Computed values

formula & space group & case & functional & remark & result \\
\hline
rhombohedral Cu6Ge & R-3m & - & HSE06 hybrid DFT & - & near-Fermi-level density of states (DOS, window half-width ≈ 0.2 eV) 0.216 states/eV per atom \\
ludlockite PbFe4As10O22 & - & -0.5% equibiaxial strain in (001) & r2SCAN+rVV10 & not the ground state & largest on-site spin moment 4.084 Bohr magnetons \\
Sn3S3Se2Te & P3m1 & - & r2SCAN+D3(BJ) & - & atomic volume 26 Å^3/atom \\
MnNi2In3 & P4/mmm & - & DFT (PBEsol) & - & near-Fermi-level density of states (DOS, window half-width ≈ 0.4 eV) 0.543 states/eV per atom; largest normal-mode wavenumber at the simulation cell's Brillouin-zone center 201.5 1/cm; largest on-site spin moment 3.189 Bohr magnetons \\
monoclinic Cr4Mo3 & C2/m & +0.75% equibiaxial strain in (001) & DFT (PBEsol) & - & atomic volume 13 Å^3/atom \\
trigonal ruthenium diselenide & P-3m1 & - & r2SCAN+D3(BJ) & - & B0 65 GPa \\
fcc Rn & - & - & MN15-L & - & computed Eg 4.2 eV \\
Ta7Ni & I4/mmm & - & PET-MAD-S 1.6 (machine-learned potential) & - & atomic volume 17 Å^3/atom \\
trigonal PbCdTe2 & P3m1 & - & HSE06@PBE & - & computed smallest direct gap 1.925 eV \\
cubic Au2CoSn & F-43m & - & AM05 & - & computed Eg 0.0 eV \\
monoclinic sodium hydrogen selenide & Cc & - & B3PW91 & - & E_onset (α = 10 μm⁻¹) 5.144 eV; R at 589 nm 7.456 %; index of refraction n for 589 nm light 1.751; extinction coefficient at 589 nm 0.000; index of refraction n for 193 nm light 2.387; extinction coefficient at 193 nm 0.571 \\
trigonal ZrCo2As2 & P-3m1 & - & r2SCAN meta-GGA & - & E_f -0.6 eV atom⁻¹ \\